According to DFT-HSE06, the (B_Si + In_Si) complex in Si-I (charge -1, spin 1/2, about C3v symmetry, nucleus: Si with 4 Si at 2.36 to 2.39 Å, 3.54 Å from the atom with the most spin, mean of 3 alike) (remark: the isotropic part lacks core polarization) has an isotropic ²⁹Si hyperfine parameter A_iso of -31.9 MHz and a ²⁹Si anisotropic hyperfine parameter b (with A∥ = a + 2b) of -6.89 MHz.